First-principles data

With DFT-r2SCAN, we obtain for the Eu-Pt-In compound Eu2Pt2In in C2/c, monoclinic a bulk modulus of 77 GPa.